Calculated properties

[DFT-HSE06] AuCs3S2 in R-3c, rhombohedral: computed bandgap = 3.11 eV
[DFT-HSE06] WOBr4 in I4: computed bandgap = 1.81 eV